Calculated properties

Formula  Space group  Case  Theory  Result
orthorhombic CsTaWO6  Ima2, No. 46  -  r2SCAN meta-GGA  ε_∞ 4.55; frequency of the softest optical mode at the Brillouin-zone center -11 cm-1; maximum phonon frequency ω_max at Γ (with NAC) 972 cm-1
defect chalcopyrite HgIn2Te4  -  -  r2SCAN+rVV10  formation energy -0.38 eV atom⁻¹
monoclinic TiTeCl3F5  Cm, No. 8  -  r2SCAN+D3  formation energy -2.35 eV atom⁻¹
orthorhombic CaWON2  Pna21, No. 33  -  rev-vdW-DF2  atomic volume 12.1 A^3/atom
beta-SrCN2  -  -  r2SCANh  ε_∞ 2.95; frequency of the softest optical mode at the Brillouin-zone center 206 cm-1; maximum phonon frequency ω_max at Γ (with NAC) 2214 cm-1
cubic K6Mg3As4S12  I-43d, No. 220  -  r2SCAN, at 300 K with vibrations  r2SCAN volume at 300 K including vibrational effects 28.76 A^3/atom
Na2TlW2Mo2O12  Pmma  -  r2SCAN meta-GGA  reflectance difference between polarizations at 555 nm 3 points
Tl6Ti2O6S  Pmmn  -  G0W0 from r2SCAN (with r2SCAN's spin-orbit coupling added)  theoretical G0W0+SOC direct band gap 2.74 eV; theoretical difference between the direct and fundamental band gaps (G0W0+SOC) 0.31 eV
tetragonal TiNbN  P4/mmm, No. 123  -  DFT (PBEsol)  modulus of elasticity in shear 59 GPa; modulus of elasticity in tension 163 GPa
In3Se2S2  C2/m  (40-1) surface  r2SCAN meta-GGA  work function 4.33 eV
Ni12Be7  R-3  -  r2SCAN meta-GGA  maximum on-site magnetic moment 0.28 μB; volume magnetization μ_0M 0.16 T; absolute value of the spin polarization at E_F 46 %; E(lowest non-FM order) − E(FM) 4 meV per magnetic atom
orthorhombic CuPd2O3  Cccm, No. 66  temperature: 300  r2SCAN+rVV10  four-phonon scattering fraction for heat-carrying modes at 300 K from the Boltzmann transport equation with r2SCAN 10.2 %; phonon mean free path at 50% cumulative lattice thermal conductivity at 300 K (BTE, r2SCAN) 185.8 nm